DFT results

We ran HSE06+D3(BJ) on Ta<sub>2</sub>ZnBr<sub>2</sub>Cl<sub>4</sub> [C2/m] (remark: doubtful: it includes the strain energy of another functional's geometry) and found that its ΔE<sub>mix</sub> vs. C2/m Ta<sub>2</sub>ZnBr<sub>6</sub> and C2/m Ta<sub>2</sub>ZnCl<sub>6</sub> is 12.49 meV/atom.
When Ta<sub>2</sub>ZnBrCl<sub>5</sub> [Cm] is calculated with vdW-DF2 (remark: doubtful: it includes the strain energy of another functional's geometry), the ΔE<sub>mix</sub> vs. C2/m Ta<sub>2</sub>ZnBr<sub>6</sub> and C2/m Ta<sub>2</sub>ZnCl<sub>6</sub> is 7.078 meV/atom.
We ran r²SCAN+D3(BJ) on Ta2ZnBr5Cl [Cm] and found that its ΔE<sub>mix</sub> vs. C2/m Ta<sub>2</sub>ZnBr<sub>6</sub> and C2/m Ta<sub>2</sub>ZnCl<sub>6</sub> is 9.330 meV/atom.